1. monoclinic MgGaAlSiN4 [Pc]: r²SCAN+rVV10 incompressibility 198 GPa